First-principles data

When the reaction O-AlCl2* + H2O → O-AlCl(OH)* + HCl (co-reactant's ligand exchange; following O-H* + AlCl3 → O-AlCl2* + HCl; the grafted Al is bonded to one O and one OH of the surface) on amorphous InGaZnO₄ surface with an OH density of 6.9 nm⁻² (1.16 nm² cell) is calculated with transition-state theory on rev-vdW-DF2//r2SCAN+rVV10 (remark: r2SCAN+rVV10 missed its lab check on barriers; a higher saddle may lie on the way; one patch of a glass that a learned potential made; the barrier may be largely the molecule's release from another site; the products lie above the transition state), the log10 of the reaction rate per free site in s⁻¹ from the gas at 1 Torr and 100 °C is 1.0, the log10 of the reaction rate per free site in s⁻¹ from the gas at 1 Torr and 200 °C is 1.1, the log10 of the reaction rate per free site in s⁻¹ from the gas at 1 Torr and 300 °C is 1.2, the log10 of the reaction rate per free site in s⁻¹ from the gas at 1 Torr and 400 °C is 1.3, the log10 of the rate constant in s⁻¹ from the adsorbed state at 100 °C is 1.9 and the log10 of the rate constant in s⁻¹ from the adsorbed state at 200 °C is 4.1. When the reaction O-[C4H12NSi]* + MoCl5 → O-MoCl4* + [C4H12NSi]Cl at a full inhibitor layer of bis(dimethylamino)dimethylsilane (bound by SiMe2(NMe2)2 + H* → SiC4H12N* + C2H7N; 2.1 per nm²), less one molecule per cell, on amorphous SiO₂ surface with an OH density of 4.1 nm⁻² (1.45 nm² cell) is calculated with optB88-vdW//r2SCAN+rVV10 (remark: not checked against measurements; one patch of a glass that a learned potential made; the reference layer relaxed to a lower form; the slab has a lower form), the ETS − E(separated reactants) is 1.24 eV, the ΔE‡ (from the adsorbed state) is 2.10 eV, the final-state energy with products adsorbed, relative to reactants at infinite separation is -0.50 eV and the reaction energy from the separated reactants to the separated products is 0.19 eV. We ran rev-vdW-DF2//r2SCAN+rVV10 on the reaction O-H* + HfCp(NMe2)3 → O-Hf(C5H5)(NMe2)2* + HNMe2 (HfCp(NMe2)3 = (cyclopentadienyl)tris(dimethylamido)hafnium) at a full inhibitor layer of butyltrihydroxysilane (bound by Si(nBu)(OH)3 + OH* → SiC4H11O3* + H2O; 4.2 per nm²) on amorphous HfO₂ surface with an OH density of 6.7 nm⁻² (1.19 nm² cell) (remark: not checked against measurements; from a constrained structure, not a true saddle; one patch of a glass that a learned potential made; the reference layer relaxed to a lower form) and found that its ETS − E(separated reactants) is 6.62 eV, its ΔE‡ (from the adsorbed state) is 7.28 eV and its ETS(inhibited) − ETS(uninhibited), each at its best site is 8.03 eV. When the Ta-doped (202̄1)[12̄10] symmetric tilt grain boundary in hcp Ru (substituting for Ru, 4.18 solute atoms per nm²) is calculated with r2SCAN + Landauer transport (remark: this method missed its lab check on pure metals' clean boundaries; may not be converged), the ΔRA relative to the clean boundary is 0.12 fΩ m², the ASR (area-specific resistance) is 0.586 fΩ m², the 1 − T̄ (T̄ = mean electron transmission probability) is 46.8 % and the Landauer conductance per unit area is 0.7988 ×10¹⁵ S/m². We ran DFT (PBEsol) on the band of the symmetric Si-H stretch of SiH2 bonded to C and Si (one mode per cell) at the reacting site before the step SiH2CH3* → SiH* + CH4(g) (at two bonded surface atoms (Si-SiH2CH3 and Si-H)) on otherwise H-saturated Si(110) surface (1.3 nm² cell) and found that its ν̃_harm is 2121 cm⁻¹.